First-principles data

compound	space group	case	method	strain energy E_s [meV atom⁻¹]	mean in-plane stress σ_∥ (positive = tensile) [GPa]
Sc2GeSiO7	Cm	+3% biaxial strain in the (001) plane, other dimensions held	rigid-ion Morse (force field)	21.77	8.867